First-principles data

compound & symmetry & system & functional & remark & E$_{vac}$ − E$_{CBM}$ [eV] \\
\hline
trigonal Hf$_{3}$S$_{4}$Se$_{2}$ & P31m, no. 157 & ultrathin sheet, 2-layer-thick film & HSE06+D3 & doubtful & 4.85 \\